First-principles data

At the r2SCAN+rVV10 level, a slab model of the monoclinic Hf0.5Zr0.5O2 (100) surface (P21/c, free-standing, 6 cation layers) (Hf/Zr in alternate layers, double-sided adsorption, 4 H2O per side, cell area 27 Å²) (remark: not checked against measurements) shows a surface stress along the cell's 5.21 Å edge (positive if tensile) of -2.09 N/m, a surface stress perpendicular to the cell's 5.21 Å edge (positive if tensile) of 0.19 N/m and a magnitude of the shear surface stress along the cell's 5.21 Å edge of 0.00 N/m.